First-principles data

Calculations on gaseous nPrNH2 (name: propylamine) with ωB97M-V//ωB97X-D3(BJ) yield a first vertical ionization energy of 9.35 eV and an adiabatic ionization potential of 8.63 eV. Calculations on a Ga atom (bonded to 4 O; 3.80 Å from the defect) at an O vacancy holding two H (charge +2; as one H on metal and a hydroxyl; the missing O was bonded to 2 In and 2 Ga; nearest metals Ga at 1.8 Å, In at 2.0 Å, Ga at 2.4 Å, In at 2.6 Å and In at 3.7 Å) in InGaZnO<sub>4</sub> (amorphous, quench rate = 270 K/ps) with DFT (r2SCAN) (remark: such values missed their lab check; a learned potential made the glass) yield a C_Q(⁷¹Ga) of -14.7 MHz and an asymmetry η<sub>Q</sub> of the quadrupole coupling tensor of 0.79. Calculations on Si lattice sites left vacant at random in diplatinum silicide (Pt<sub>2</sub>Si) (space group I4/mmm) (concentration 18% on the silicon sublattice, 6.1 per 100 sites overall, frozen ions, orientationally averaged) with r²SCAN + Kubo-Greenwood on PBEsol geometries (remark: not checked against measurements; spin-orbit coupling, which is left out, would probably raise it; even the perfect host changes shape in PBEsol, so it may not keep this structure) yield a residual (zero-temperature) resistivity of 18.7 micro-ohm cm and a residual electrical resistivity normalized by defect concentration of 3.1 μΩ cm per % of sites. With DFT (r2SCAN), we obtain for a Ga atom (bonded to 5 O at 1.88 to 1.98 Å) in a-In-Ga-O (cation ratio In:Ga = 1:1) (quenched sample no. 1, free of defects) (remark: such values missed their lab check; a learned potential made the glass) a C_Q(⁷¹Ga) of 7.6 MHz and an asymmetry η<sub>Q</sub> of the quadrupole coupling tensor of 0.59.